Simulation summary

formula & space group & system & method & result \\
\hline
BiAs₃ & R-3m & - & r2SCAN+rVV10 & spectral position of the reflectivity minimum 580 nm; reflectivity at the dip 50 % \\
PtAuGe₃ & C2/m & - & r2SCAN meta-GGA & spectral width of the hyperbolic regime 0.00 eV; mean imaginary part of the interband dielectric function from 800 to 2500 nm 48 \\
C₁₇H₉Cl₂NO₃Pb & P-1 & - & r2SCAN+rVV10 & atomic volume 11.2 A^3/atom \\
LiBaPuTe₃ & Cmcm & - & r2SCAN+rVV10 shifted to the HSE06 gap & n(0) 2.51; high-frequency relative permittivity 6.29; optical constant n at 589 nm 2.73; long-wavelength birefringence 0.133; Δn(589 nm) 0.219; direct absorption edge (α = 1 μm⁻¹) 2.27 eV \\
ordered In₀.₂₅Ga₀.₇₅Se & P6₃mc & - & HSE06 hybrid DFT & calculated Eg^dir 1.55 eV; calculated band gap including spin-orbit coupling 1.52 eV \\
Mg₃ZrRh₄ & R-3m & - & r2SCAN meta-GGA & free-carrier plasma frequency 5.04 eV; vF,rms 6.03 ×10⁵ m/s; bulk resistivity × electron mean free path 12.1 ×10⁻¹⁶ Ω m²; lowest plasma frequency ωp 4.77 eV; Drude plasma energy (maximum over directions) 5.17 eV; ρ × λ (best axis) 11.7 ×10⁻¹⁶ Ω m² \\
Cs₂RbVOF₅ & I4mm & - & r2SCAN+U & electron occupation of the 5p subshell per cesium atom 6.0; centroid of the occupied Cs 5p PDOS (E_VBM = 0) -7.64 eV; electron occupation of the 4p subshell per rubidium atom 6.0; centroid of the occupied Rb 4p PDOS (E_VBM = 0) -9.87 eV; electron occupation of the 3d subshell per vanadium atom 2.9; centroid of the occupied V 3d PDOS (E_VBM = 0) -3.34 eV \\
VMnIr₆ & P-6m2 & - & r2SCAN meta-GGA & atomic volume 13.8 A^3/atom \\
Ru₄Al₃Si & R-3m & Ru-99 Mossbauer data & r2SCAN meta-GGA & ⟨δ⟩ relative to Ru metal -0.40 mm/s \\
MgCu₅Au₆ & Immm & - & r2SCAN meta-GGA & avg. Bader charge (Mg) 1.64 e; avg. Bader charge (Cu) 0.32 e; avg. Bader charge (Au) -0.54 e \\
AgCdTeBr & R3m & - & HSE06 hybrid DFT & calculated bandgap energy 1.72 eV \\
KLiSb2Se4 & Cmcm & - & r2SCAN+rVV10 & avg. Bader charge (K) 0.81 e; avg. Bader charge (Li) 0.87 e; avg. Bader charge (Sb) 1.04 e; avg. Bader charge (Se) -0.94 e \\